Computed values

Task: estimate the r2SCAN on HSE06 geometries result for a substitutional Os impurity at the Si site (Os_Si) in 4H-SiC (4H polytype, charge +2, spin 1, on the quasi-cubic site of Si, about C3v symmetry, nucleus: Si with 4 C at 1.86 to 1.94 Å, 3.11 Å from the atom with the most spin, mean of 3 alike) (remark: the isotropic part lacks core polarization).
Answer: isotropic part of the ²⁹Si hyperfine tensor -21.8 MHz and A_dip(²⁹Si) (A∥ = A_iso + 2A_dip) -2.96 MHz

Q: What does PBEsol on HSE06 geometries give for the Mn–Ga complex (Mn_i–Ga_Si) in Si-I (charge +1, spin 5/2, about C3v symmetry, nucleus: Si with 4 Si at 2.36 to 2.42 Å and 1 Mn at 2.82 Å, 2.82 Å from the atom with the most spin, mean of 3 alike) (remark: the isotropic part lacks core polarization)?
A: The isotropic part of the ²⁹Si hyperfine tensor is -3.46 MHz and the A_dip(²⁹Si) (A∥ = A_iso + 2A_dip) is -1.08 MHz.